Simulation summary

- monoclinic zirconia [No. 14], N_O-Sr_Zr, charge +2, spin 1/2, on the O site with 3 Zr at a mean 2.09 Å, about C1 symmetry, nucleus: Zr with 6 O at 2.07 to 2.20 Å and 1 N at 2.41 Å, 2.41 Å from the atom with the most spin: HSE06 (remark: the isotropic part is numerically unsure by about 3 MHz; the isotropic part lacks core polarization) a_iso(⁹¹Zr) 7.10 MHz